DFT results

## PbNa₂F₆ [R3̄, rhombohedral]
r2SCAN+rVV10 results
mass density: 4.70 g/cm³
E_coh per atom: 3.72 eV/atom

## Pt₂Ba [Fd3̄m, cubic]
DFT-PBE results
mass density: 13.49 g/cm³
signed distance to the hull of all other phases (positive above): -117 meV per atom
E_coh per atom: 5.09 eV/atom
total density of states (TDOS) at EF: 0.56 per eV per atom

## Ir₃Ru₃Cs₂P₅ [I4̄m2, tetragonal]
r2SCAN+rVV10 results
mass density: 8.19 g/cm³
signed distance to the hull of all other phases (positive above): 51 meV per atom
E_coh per atom: 5.45 eV/atom
total density of states (TDOS) at EF: 0.27 per eV per atom

## Pt₂IrZr₃Sc₂ [Ama2, orthorhombic]
DFT-r2SCAN results
mass density: 10.04 g/cm³
signed distance to the hull of all other phases (positive above): 51 meV per atom
E_coh per atom: 6.39 eV/atom
total density of states (TDOS) at EF: 0.84 per eV per atom

## CaTh4Co4 [Pmmn]
r2SCAN+rVV10 results
mass density: 9.95 g/cm³
signed distance to the hull of all other phases (positive above): 21 meV per atom
E_coh per atom: 5.45 eV/atom
total density of states (TDOS) at EF: 0.67 per eV per atom

## 1T-Gd₂CCl₂
r2SCAN+rVV10 results
mass density: 5.88 g/cm³
signed distance to the hull of all other phases (positive above): 12 meV per atom
E_coh per atom: 5.55 eV/atom

## LiVSe2 [P63/mmc]
r2SCAN+rVV10 results
mass density: 5.11 g/cm³
signed distance to the hull of all other phases (positive above): 45 meV per atom
E_coh per atom: 4.11 eV/atom

## BeCuTlSe₂ [Pmc2₁, orthorhombic]
r2SCAN+rVV10 results
mass density: 7.34 g/cm³
signed distance to the hull of all other phases (positive above): 143 meV per atom
E_coh per atom: 3.58 eV/atom

## Sc₄C₂PI [R3m, rhombohedral]
r2SCAN+rVV10 results
mass density: 4.28 g/cm³
signed distance to the hull of all other phases (positive above): 137 meV per atom
E_coh per atom: 5.61 eV/atom

## B2 CsBr
r2SCAN+rVV10 results
mass density: 4.57 g/cm³
signed distance to the hull of all other phases (positive above): -334 meV per atom
E_coh per atom: 3.19 eV/atom
measured: density = 4.44 g/cm³ (CsCl type, 293 K), cohesive energy = 3.05 eV per atom (from formation heats)

## LiOH·H₂O [C2/m, monoclinic]
DFT-r2SCAN results
mass density: 1.55 g/cm³
signed distance to the hull of all other phases (positive above): -18 meV per atom
E_coh per atom: 3.74 eV/atom
measured: density = 1.51 g/cm³ (monoclinic)

## Cs2Mg(OCN)4 [I-42m]
DFT-r2SCAN results
mass density: 1.43 g/cm³
signed distance to the hull of all other phases (positive above): 144 meV per atom
E_coh per atom: 5.28 eV/atom

## WAlB [Cmcm]
DFT-r2SCAN results
mass density: 10.65 g/cm³
signed distance to the hull of all other phases (positive above): -19 meV per atom
E_coh per atom: 6.24 eV/atom
total density of states (TDOS) at EF: 0.19 per eV per atom

## Al₃CoO₆ [R3̄, rhombohedral]
r2SCAN+U results
mass density: 4.60 g/cm³
signed distance to the hull of all other phases (positive above): 24 meV per atom

## rhombohedral KIO3 [R3m]
DFT-r2SCAN results
mass density: 3.99 g/cm³
signed distance to the hull of all other phases (positive above): 8 meV per atom
E_coh per atom: 3.12 eV/atom
measured: KIO3 (triclinic, P1): density = 3.89 g/cm³

## Re₂YSiC [Cmcm, orthorhombic]
DFT-r2SCAN results
mass density: 10.75 g/cm³
signed distance to the hull of all other phases (positive above): -29 meV per atom
E_coh per atom: 6.84 eV/atom
total density of states (TDOS) at EF: 0.43 per eV per atom